Calculated properties

* SbOSe (C2, no. 5): r2SCAN+rVV10 44 component of the elastic stiffness tensor in Voigt notation 23.2 GPa, 55 component of the elastic stiffness tensor in Voigt notation 12.0 GPa, 66 component of the elastic stiffness tensor in Voigt notation 6.0 GPa, 15 component of the elastic stiffness tensor in Voigt notation -2.4 GPa, 25 component of the elastic stiffness tensor in Voigt notation 6.1 GPa, 35 component of the elastic stiffness tensor in Voigt notation 1.8 GPa
* calcium iridium antimonide Ca₂Ir₂Sb (C2/c, no. 15): r²SCAN 44 component of the elastic stiffness tensor in Voigt notation 33.1 GPa, 55 component of the elastic stiffness tensor in Voigt notation 45.8 GPa, 66 component of the elastic stiffness tensor in Voigt notation 50.8 GPa, 15 component of the elastic stiffness tensor in Voigt notation -16.5 GPa, 25 component of the elastic stiffness tensor in Voigt notation 2.6 GPa, 35 component of the elastic stiffness tensor in Voigt notation -15.1 GPa
* W₂Zn₉Ga₃ intermetallic (P3̄m1, no. 164): r²SCAN 11 component of the elastic stiffness tensor in Voigt notation 208 GPa, 12 component of the elastic stiffness tensor in Voigt notation 84.4 GPa, 13 component of the elastic stiffness tensor in Voigt notation 66.2 GPa, 33 component of the elastic stiffness tensor in Voigt notation 238 GPa, 44 component of the elastic stiffness tensor in Voigt notation 52.3 GPa, 14 component of the elastic stiffness tensor in Voigt notation 2.9 GPa
* CdGaON (Pca2₁, no. 29): r²SCAN 11 component of the elastic stiffness tensor in Voigt notation 227 GPa, 12 component of the elastic stiffness tensor in Voigt notation 122 GPa, 13 component of the elastic stiffness tensor in Voigt notation 93.6 GPa, 22 component of the elastic stiffness tensor in Voigt notation 243 GPa, 23 component of the elastic stiffness tensor in Voigt notation 103 GPa, 33 component of the elastic stiffness tensor in Voigt notation 232 GPa
* C₈H₈Br₂CoN₂S₂ (C2/c, no. 15): r2SCAN+rVV10 11 component of the elastic stiffness tensor in Voigt notation 58.2 GPa, 12 component of the elastic stiffness tensor in Voigt notation 11.8 GPa, 13 component of the elastic stiffness tensor in Voigt notation 30.8 GPa, 22 component of the elastic stiffness tensor in Voigt notation 24.5 GPa, 23 component of the elastic stiffness tensor in Voigt notation 12.1 GPa, 33 component of the elastic stiffness tensor in Voigt notation 32.3 GPa
* CsAuPSe₂S (C2/m, no. 12): r2SCAN+rVV10 46 component of the elastic stiffness tensor in Voigt notation 0.5 GPa
* C₆H₄ClCu₂N₅ (Cc, no. 9): r2SCAN+rVV10 44 component of the elastic stiffness tensor in Voigt notation 6.7 GPa, 55 component of the elastic stiffness tensor in Voigt notation 21.4 GPa, 66 component of the elastic stiffness tensor in Voigt notation 12.0 GPa, 15 component of the elastic stiffness tensor in Voigt notation -14.0 GPa, 25 component of the elastic stiffness tensor in Voigt notation 0.7 GPa, 35 component of the elastic stiffness tensor in Voigt notation -13.6 GPa
* CsCl-type DyCd: r²SCAN 11 component of the elastic stiffness tensor in Voigt notation 83.3 GPa, 12 component of the elastic stiffness tensor in Voigt notation 53.0 GPa, 44 component of the elastic stiffness tensor in Voigt notation 45.6 GPa
* Ba2AuAs (Fm-3m): r2SCAN+rVV10 11 component of the elastic stiffness tensor in Voigt notation 82.6 GPa, 12 component of the elastic stiffness tensor in Voigt notation 21.5 GPa, 44 component of the elastic stiffness tensor in Voigt notation 20.7 GPa
* M′-type neodymium orthotantalate: r²SCAN 44 component of the elastic stiffness tensor in Voigt notation 70.7 GPa, 55 component of the elastic stiffness tensor in Voigt notation 71.9 GPa, 66 component of the elastic stiffness tensor in Voigt notation 71.3 GPa, 15 component of the elastic stiffness tensor in Voigt notation 18.5 GPa, 25 component of the elastic stiffness tensor in Voigt notation -11.5 GPa, 35 component of the elastic stiffness tensor in Voigt notation 9.3 GPa
* VMn3Co4 (I4/mmm): r²SCAN 11 component of the elastic stiffness tensor in Voigt notation 352 GPa, 12 component of the elastic stiffness tensor in Voigt notation 62.1 GPa, 13 component of the elastic stiffness tensor in Voigt notation 122 GPa, 33 component of the elastic stiffness tensor in Voigt notation 285 GPa, 44 component of the elastic stiffness tensor in Voigt notation 145 GPa, 66 component of the elastic stiffness tensor in Voigt notation 82.9 GPa
* SrYGa intermetallic (Cmcm, no. 63): r²SCAN 44 component of the elastic stiffness tensor in Voigt notation 14.9 GPa, 55 component of the elastic stiffness tensor in Voigt notation 33.7 GPa, 66 component of the elastic stiffness tensor in Voigt notation 23.3 GPa
* Bi4(P2Se6)3 (P-1): r2SCAN+rVV10 11 component of the elastic stiffness tensor in Voigt notation 46.7 GPa, 12 component of the elastic stiffness tensor in Voigt notation 16.2 GPa, 13 component of the elastic stiffness tensor in Voigt notation 13.9 GPa, 22 component of the elastic stiffness tensor in Voigt notation 47.7 GPa, 23 component of the elastic stiffness tensor in Voigt notation 9.5 GPa, 33 component of the elastic stiffness tensor in Voigt notation 46.2 GPa
* barium manganese selenide BaMnSe₂ (P2₁/c, no. 14): r2SCAN+rVV10 44 component of the elastic stiffness tensor in Voigt notation 26.0 GPa, 55 component of the elastic stiffness tensor in Voigt notation 12.6 GPa, 66 component of the elastic stiffness tensor in Voigt notation 16.2 GPa, 15 component of the elastic stiffness tensor in Voigt notation 10.8 GPa, 25 component of the elastic stiffness tensor in Voigt notation -2.6 GPa, 35 component of the elastic stiffness tensor in Voigt notation 5.7 GPa
* C₁₄H₄N₂O₈Zn₂ (P4₂/mnm, no. 136): r2SCAN+rVV10 11 component of the elastic stiffness tensor in Voigt notation 31.4 GPa, 12 component of the elastic stiffness tensor in Voigt notation 31.7 GPa, 13 component of the elastic stiffness tensor in Voigt notation 32.2 GPa, 33 component of the elastic stiffness tensor in Voigt notation 98.5 GPa, 44 component of the elastic stiffness tensor in Voigt notation 0.7 GPa, 66 component of the elastic stiffness tensor in Voigt notation 34.8 GPa
* lithium calcium germanate (I4̄2m, no. 121): r²SCAN 11 component of the elastic stiffness tensor in Voigt notation 224 GPa, 12 component of the elastic stiffness tensor in Voigt notation 51.5 GPa, 13 component of the elastic stiffness tensor in Voigt notation 66.8 GPa, 33 component of the elastic stiffness tensor in Voigt notation 92.1 GPa, 44 component of the elastic stiffness tensor in Voigt notation 59.2 GPa, 66 component of the elastic stiffness tensor in Voigt notation 41.8 GPa
* barium rhodium zirconium oxide Ba₂RhZrO₆ (Fm3̄m, no. 225): r²SCAN 11 component of the elastic stiffness tensor in Voigt notation 311 GPa, 12 component of the elastic stiffness tensor in Voigt notation 101 GPa, 44 component of the elastic stiffness tensor in Voigt notation 86.4 GPa
* α-BiB3O6 (C2): r²SCAN 46 component of the elastic stiffness tensor in Voigt notation -7.8 GPa
* Ti₂RhPt intermetallic (P4/mmm, no. 123): r²SCAN 11 component of the elastic stiffness tensor in Voigt notation 277 GPa, 12 component of the elastic stiffness tensor in Voigt notation 182 GPa, 13 component of the elastic stiffness tensor in Voigt notation 154 GPa, 33 component of the elastic stiffness tensor in Voigt notation 337 GPa, 44 component of the elastic stiffness tensor in Voigt notation 88.8 GPa, 66 component of the elastic stiffness tensor in Voigt notation 129 GPa
* barium strontium copper oxide BaSrCuO₃ (C2/m, no. 12): r²SCAN 44 component of the elastic stiffness tensor in Voigt notation 48.5 GPa, 55 component of the elastic stiffness tensor in Voigt notation 41.9 GPa, 66 component of the elastic stiffness tensor in Voigt notation 59.3 GPa, 15 component of the elastic stiffness tensor in Voigt notation 13.1 GPa, 25 component of the elastic stiffness tensor in Voigt notation 4.0 GPa, 35 component of the elastic stiffness tensor in Voigt notation -1.7 GPa
* BaSn4 (Cmcm): r²SCAN 11 component of the elastic stiffness tensor in Voigt notation 62.9 GPa, 12 component of the elastic stiffness tensor in Voigt notation 36.1 GPa, 13 component of the elastic stiffness tensor in Voigt notation 35.7 GPa, 22 component of the elastic stiffness tensor in Voigt notation 70.9 GPa, 23 component of the elastic stiffness tensor in Voigt notation 22.6 GPa, 33 component of the elastic stiffness tensor in Voigt notation 59.3 GPa
* C₁₀H₁₈O₄ (P1̄, no. 2): r2SCAN+rVV10 11 component of the elastic stiffness tensor in Voigt notation 15.7 GPa, 12 component of the elastic stiffness tensor in Voigt notation 11.7 GPa, 13 component of the elastic stiffness tensor in Voigt notation 9.6 GPa, 22 component of the elastic stiffness tensor in Voigt notation 28.0 GPa, 23 component of the elastic stiffness tensor in Voigt notation 11.3 GPa, 33 component of the elastic stiffness tensor in Voigt notation 27.7 GPa
* barium hafnium fluoride Ba₂HfF₈ (Cm, no. 8): r²SCAN 11 component of the elastic stiffness tensor in Voigt notation 94.5 GPa, 12 component of the elastic stiffness tensor in Voigt notation 47.9 GPa, 13 component of the elastic stiffness tensor in Voigt notation 43.0 GPa, 22 component of the elastic stiffness tensor in Voigt notation 47.6 GPa, 23 component of the elastic stiffness tensor in Voigt notation 43.2 GPa, 33 component of the elastic stiffness tensor in Voigt notation 138 GPa
* indium chromium sulfide InCr₅S₈ (P1, no. 1): r²SCAN 11 component of the elastic stiffness tensor in Voigt notation 126 GPa, 12 component of the elastic stiffness tensor in Voigt notation 33.0 GPa, 13 component of the elastic stiffness tensor in Voigt notation 35.7 GPa, 22 component of the elastic stiffness tensor in Voigt notation 90.3 GPa, 23 component of the elastic stiffness tensor in Voigt notation 39.7 GPa, 33 component of the elastic stiffness tensor in Voigt notation 120 GPa